Crystal  Space group  Case  Theory  Remark  Result
Ru(dmpd) adsorbed on Ru(10-11)  -  dmpd: 2,4-dimethylpentadienyl  optB88-vdW//rev-vdW-DF2  the same calculation in rev-vdW-DF2 missed its lab check  ΔEf (vs. Ru(s), CH4(g), H2(g)) 4.62 eV
Si(GeH3)F2⁻ formation by electron attachment to gas-phase Si(GeH3)F3 with loss of a neutral fluorine atom  -  -  r2SCAN-D4//ωB97X-D3(BJ)  not checked against measurements  Eth (thermochemical, 0 K) 4.70 eV
Si–O bond-breaking reaction of the SiO2 model cluster SiF3-OSiH3 with HF and AcOH in water  -  associative reaction path, 1 M etchant as a preformed complex, 3 added explicit waters  r2SCAN-D4/SMD//B3LYP-D4  this method missed its lab check; the change with temperature is unreliable  per-bond log10 TST rate (rate in s⁻¹) for 1 M preassociated etchant at T = 80 °C 8.2
pristine (0001) facet of β-phase Si3N4  -  C atom (bonded to H and 2 C, and to Si of the surface; C-C 1.47 to 1.57 Å, C-surface Si 1.95 Å) of intact adsorbed aniline, coverage = 0.67/nm2  r2SCAN+rVV10  the surface is metastable, as it has a lower form  d_C-H 1.09 angstrom; z coordinate relative to the highest non-hydrogen atom of the slab without adsorbate 1.5 angstrom
the Σ33 (714)[11-2] symmetric tilt grain boundary in diamond-cubic Si  -  -  DFT-HSE06  from thin grains and few k-points, so it can be tenths of an eV off; may depend on the cell's size  theoretical band gap 1.42 eV; position of the highest occupied level relative to the bulk valence band edge -0.04 eV; lowest unoccupied level minus the bulk CBM 0.25 eV
rutile TiO2 with 3 Hf for Ti in 8 formula units  -  one quasi-random cell, stress-free, space group Imm2, the ideal rutile cell's axes a ≤ b  DFT (LDA)  not checked against measurements; undoped rutile TiO2 comes out much too soft; includes local shifts around the defects  mean polar displacement Δ_Ti along a 0.080 angstrom; average Ti polar off-centering along b 0.080 angstrom; average polar displacement of Ti along c 0.000 angstrom
gas-phase ion-pair formation e⁻ + BMe(NEt2) → B(NEt2)⁺ + CH3⁻ + e⁻  -  -  ωB97M-V//ωB97X-D3(BJ)  not checked against measurements  Eth (thermochemical, 0 K) 10.78 eV
amorphous oxide with a metal composition of In:Ga:Zn = 1:1:2  -  O atom (neighbours Zn at 1.96 Å (which has 4 O), Zn at 1.98 Å (4 O), Zn at 2.01 Å (4 O), In at 2.20 Å (6 O); 2.57 Å from the defect) at an O vacancy (charge 0; the missing O was bonded to 1 Ga and 3 Zn; nearest metals Ga at 1.4 Å, Zn at 1.7 Å, Zn at 2.0 Å, Zn at 2.2 Å and In at 2.9 Å)  LAK on r2SCAN geometries  such values missed their lab check; a learned potential made the glass  C_Q(¹⁷O) -1.43 MHz; EFG asymmetry parameter η 0.68
amorphous oxide with a metal composition of In:Ga:Zn = 2:1:1  -  O atom (of a hydroxyl; neighbours In at 2.16 Å (which has 5 O), In at 2.22 Å (6 O); H at 0.980 Å; 0.98 Å from the defect) at interstitial H (charge +1; as a hydroxyl; nearest metals Zn at 2.5 Å, In at 2.6 Å, In at 2.7 Å, In at 2.9 Å and In at 3.2 Å)  HSE06 on r2SCAN geometries  such values missed their lab check; a learned potential made the glass  C_Q(¹⁷O) -5.51 MHz; EFG asymmetry parameter η 0.39
amorphous oxide with a metal composition of In:Ga:Zn = 1:2:1  -  In atom (bonded to 5 O; to 6 O without the defect; 2.95 Å from the defect) at an O vacancy holding one H (charge +1; as H on metal; the missing O was bonded to 1 In, 1 Ga and 1 Zn; nearest metals Ga at 1.7 Å, Zn at 1.9 Å, In at 2.9 Å, Zn at 3.5 Å and Ga at 3.5 Å)  HSE06 on r2SCAN geometries  such values missed their lab check, which had only other elements; a learned potential made the glass; includes a lasting rearrangement of the glass  C_Q (e²qQ/h) of ¹¹⁵In 372 MHz
hexagonal gallium nitride  -  Sb-on-Ga substitution (SbGa), charge +1, spin 1/2, about C3v symmetry, nucleus: N with 3 Ga at 1.97 Å and 1 Sb at 2.07 Å, 3.44 Å from the atom with the most spin, mean of 3 alike  DFT-HSE06  -  ¹⁴N principal hyperfine coupling constant (smallest in magnitude) 59.6 MHz; intermediate-magnitude principal value of the ¹⁴N hyperfine tensor 59.7 MHz; ¹⁴N HFC tensor principal value of greatest magnitude 81.4 MHz; core-polarization contribution to the ¹⁴N isotropic hyperfine coupling constant -6.06 MHz
α-quartz silica  P3221  P-on-Si substitution (PSi)  DFT-HSE06  -  distance between P and its nearest neighbor O in the +1 charge state 1.52 angstrom; P displacement from the ideal lattice site, charge state +1 0.05 angstrom; distance between P and its nearest neighbor O in the -1 charge state 1.59 angstrom; P displacement from the ideal lattice site, charge state -1 0.23 angstrom
the reaction NH3* → NH2* + H* on Ni/Si-terminated NiSi(111)  -  -  harmonic transition-state theory on rev-vdW-DF2  this method missed its lab check on barriers  log10 of the forward rate constant in s⁻¹ at 200 °C 6.5; log10 of the forward rate constant in s⁻¹ at 300 °C 7.5; log10 of the forward rate constant in s⁻¹ at 400 °C 8.3; log10 of the backward rate constant in site⁻¹ s⁻¹ at 300 °C and unit coverages 1.8; base-10 logarithm of the reactive sticking coefficient at 300 °C 0.0
6.25 cat.% La + 3.12 cat.% Ti co-doped tetragonal ZrO2 (P42/nmc) with compensating O vacancies on 1.56% of O sites  -  zero stress, one Zr29La2TiO63 special quasirandom structure (SQS)  HSE06 on r2SCAN+rVV10 geometries  not checked against measurements  theoretical band gap (counting any defect levels) 5.3 eV
bare Mo(110)  -  reaction CF3C2H4SH → C3H4F3S* + H* (by C-H scission), 1.12 nm² cell  optB88-vdW//r2SCAN+rVV10  r2SCAN+rVV10 missed its lab check on barriers  activation energy Ea referenced to the adsorbed state 0.71 eV; ETS relative to the separated reactants -0.98 eV
titanium nitride (TiN)  Fm-3m  migration of the I interstitial, stable configuration: substitutional I on the N sublattice plus the ejected N atom  r2SCAN+rVV10 on rescaled r2SCAN geometries  not checked against measurements; the small cell strains the interstitial, raising its energy; the small cell strains the saddle, raising its energy; a lower path may have been missed  3D migration energy barrier Em without zero-point correction 3.89 eV; 3D diffusion barrier with r2SCAN zero-point correction 3.87 eV
reaction [Mn(H2O)6]²⁺ + C2H8N2 ⇌ [Mn(C2H8N2)(H2O)4]²⁺ + 2 H2O in aqueous solution  -  ligand, in any protonation state: ethylenediamine  PBE0-D3(BJ)/SMD//B3LYP-D4 with 12 explicit outer waters  the same calculation in ωB97M-V/SMD missed its lab check; the method's mean absolute error on like measurements is 2.2 log units; a structure keeps a stray imaginary mode  log₁₀ K_bind (25 °C) 7.6
SrNi2Sb2  I4/mmm  r2SCAN-relaxed structure  LAK + Boltzmann transport with a constant mean free path  the same calculation in r2SCAN missed its lab check  initial slope dρ_H/dB of the ordinary Hall resistivity for B ∥ a at 295 K (negative if electron-like) 2.14 ×10⁻¹⁰ m³/C; ordinary part of the weak-field Hall coefficient at 295 K for H//c (RH < 0 if electron-like) -0.237 ×10⁻¹⁰ m³/C; directional mean of the ordinary Hall coefficient for ωcτ ≪ 1 at 295 K (RH < 0 for electrons) 1.35 ×10⁻¹⁰ m³/C
amorphous In-Ga-O with In:Ga = 1:1  -  O atom (of a hydroxyl; neighbours Ga at 1.92 Å (which has 5 O), In at 2.21 Å (4 O), In at 2.65 Å (7 O); H at 1.013 Å; 1.01 Å from the defect) at interstitial H (charge -1; as a hydroxyl; nearest metals Ga at 2.3 Å, In at 2.5 Å, In at 2.7 Å, In at 2.7 Å and In at 2.9 Å)  DFT-r2SCAN  not checked against measurements; a learned potential made the glass; metals trap two of the electrons, and in HSE06 such forms are almost never as stable as charge +1; without the cell's charged background, about 0.2 eV higher per unit of positive charge; with the core hole its sign may differ  initial-state ΔBE(O 1s) vs. the O mean in the defect-free film 0.07 eV; defect-induced initial-state shift in the O 1s binding energy of the same atom -0.15 eV
monoclinic HfO2  P21/c  Ti on Hf's site next to interstitial N, in its lowest form at each charge  DFT-HSE06  not checked against measurements  algebraically smallest eigenvalue of Pij, the elastic dipole tensor, in the +1 charge state with EF at the valence-band edge (positive if the crystal expands) -8.0 eV; intermediate principal value of the elastic dipole tensor (positive = expansive) for charge state +1, Fermi level at the VBM -1.1 eV; P_max(q = +1, EF = E_VBM), largest eigenvalue of the elastic dipole tensor (positive = expansion) 1.1 eV
Ruddlesden–Popper (RP) compound Sr3Ti2O7  -  (001)-oriented film under +0.5% biaxial strain, space group I4/mmm, axes of the ideal Ruddlesden-Popper cell with a ≤ b, single domain, 0 K, constant strain  r2SCAN+rVV10 with PBEsol's Born charges and ε∞  this method missed its lab check  mean zero-frequency dielectric permittivity ε(0) 164; total (electronic + ionic) out-of-plane dielectric constant 26.8; static dielectric constant ε0 in the a direction 233; static permittivity in the b direction 233; εc(0) 26.8
short-circuited metal-ferroelectric-metal capacitor of P4mm PbTiO3(001) with SrO-terminated SrRuO3(001) as the metal  -  tFE = 25 cation layers, TiO2-terminated, cubic perovskite SrRuO3 strained to the FE lattice, sharp interfaces, single domain  RPBE on r2SCAN+rVV10 geometries  the same calculation in HSE06 missed its lab check; sensitive to spin; carriers spilled into the film in r2SCAN+rVV10, so barriers and fields reflect a pinned band edge, not the interface  conduction-band offset from the electrode Fermi level (P away from the interface) 1.44 eV; electron barrier Φe at the interface with positive bound polarization charge -0.30 eV; hole Schottky barrier height with polarization pointing away from the interface 0.26 eV; φBp at the interface where P points from the film into the electrode 2.00 eV
rock-salt ZrN  Fm-3m  C migration by the interstitial mechanism, path: the lowest for long-range travel  DFT-r2SCAN  not checked against measurements  lowest principal value of the migration dipole tensor, P_saddle − ⟨P_ground⟩ with the ground state averaged over its orientations (positive when it dilates the lattice) -1.7 eV; middle principal value of the elastic dipole difference between the transition state and the orientational average of the ground state, positive for expansion 2.8 eV; highest principal value of the activation elastic dipole tensor (saddle point minus orientation-averaged ground state, positive for expansion) 2.8 eV
regular Si-Si bond near the interface of SiO2 on relaxed Si0.25Ge0.75(001)  -  0.7 Å into the Si0.25Ge0.75 from interface 2, total charge 0, reaction: Si-Si + H2 → Si-H + H-Si  DFT-r2SCAN  one path at one site in one model; a route with other bond changes is lower; only H's modes are counted; not checked against measurements  zero-point energy contribution to the forward reaction barrier for hydrogen (¹H) -0.076 eV; zero-point energy contribution to the forward reaction barrier for deuterium -0.054 eV; zero-point vibrational energy correction to the reverse activation barrier, ordinary hydrogen (¹H) -0.085 eV; zero-point energy correction to the reverse barrier for deuterium -0.060 eV; zero-point energy contribution to ΔE of reaction, with hydrogen 0.009 eV; difference in zero-point energy between products and reactants, with deuterium 0.006 eV